First-principles data

At the r2SCAN+rVV10 shifted to the HSE06 gap level, KAgS (potassium silver sulfide) [Pnma] shows a long-wavelength limit of the optical refractive index n_∞ of 1.99, an optical dielectric constant of 3.96, a n(589 nm) of 2.10, a Δn (long-wavelength limit) of 0.237, a double refraction for 589 nm light of 0.315 and a V_d of 12.
According to r2SCAN meta-GGA, Y2CoGe (yttrium cobalt germanide) [Amm2] has a small-sphere absorption in water over the 400–700 nm range of 19 μm²/μm³ and a small-sphere absorption in water over the 700–1350 nm range of 5.4 μm²/μm³.
At the r2SCAN+rVV10 level, Ta2PtS5 (tantalum platinum sulfide) [Cmcm] shows a reflectance (λ = 450 nm) of 33 %, a reflectance (λ = 550 nm) of 32 %, a reflectance (λ = 633 nm) of 32 % and a reflectance (λ = 650 nm) of 32 %.
According to r2SCAN meta-GGA, Hf2ZnC (hafnium zinc carbide) [R3m] has a d_NN(Hf–C) of 2.24 Å and a d_NN(Hf–Zn) of 2.97 Å.